formula, space group, case, method, remark, result
C40 NbSi2, P6422, "(0001) surface, 8.8 Å film", revPBE, -, density of states within about 0.2 eV of the Fermi level 0.764 states/eV per atom
Zr2Si, I4/mcm, -, DFT-LDA, -, density of states within about 0.2 eV of the Fermi level 0.503 states/eV per atom
MoSi2, -, "thin (100)-oriented layer, roughly 8 Å in thickness, outermost Mo sites occupied by W", DFT (PBE), -, density of states within about 0.2 eV of the Fermi level 0.567 states/eV per atom
(110) fluorite-type PtAl2 surface, -, thickness t = 12.6 Å, DFT (PBE), doubtful, density of states within about 0.2 eV of the Fermi level 0.392 states/eV per atom
(100) tetragonal PbSrNb2O6 surface, No. 121, thickness t = 8.6 Å, r2SCAN meta-GGA, -, density of states within about 0.2 eV of the Fermi level 0.248 states/eV per atom
ZrGeSb, P4/nmm, "(101) surface, 3.5 Å film", DFT-LDA, -, density of states within about 0.2 eV of the Fermi level 0.510 states/eV per atom
(001) tetragonal TaAg surface, No. 129, thickness t = 18.1 Å, r2SCAN meta-GGA, -, density of states within about 0.2 eV of the Fermi level 0.949 states/eV per atom
(110) orthorhombic Fe2PtNi surface, No. 47, thickness t = 4.3 Å, WC, -, density of states within about 0.2 eV of the Fermi level 1.100 states/eV per atom; spin polarisation near the Fermi level -64.91 %; largest spin moment on one atom 2.963 μB